* BiSbBr6 (R3), sheet, 3 layers: PBE+D3(BJ) mean distance to the nearest neighbour 2.835 Å, height between the outermost atoms 16.11 Å, mean spacing of the layers 6.393 Å
* triclinic AlInGaAs$_3$ (P1): PBEsol+D3(BJ) hole mass (harmonic mean over directions) 0.115 m_e
* monoclinic Fe$_6$Co$_4$NiPt (C2/m): PW91 magnetic moment 2.13 μB/atom
* monoclinic Si$_5$GeN$_8$ (Pm): PBE lattice constant a 7.721 Å, lattice constant b 2.956 Å, lattice constant c 7.745 Å